At the r2SCAN on r2SCAN+rVV10 geometries level, a surface Zn atom (bonded to 3 O, and to Cl of the adsorbate; 1.6 Å below the adsorbate-free surface's top heavy atom) beside reacted MoO2Cl2 (split into ClHMoO3 (with OH from the slab, with no bond to the surface) and Cl (on Zn)) on hydroxylated w-ZnO(101̄0), 3.0 OH_t + 3.0 OH_b + 3.0 H₂O per nm² (coverage = 0.75/nm2) (remark: other products may be lower) shows a Bader charge on Zn in the ground state of 1.25 e and an atoms-in-molecules (AIM) charge on Zn with the core vacancy present and its charge counted of 1.83 e.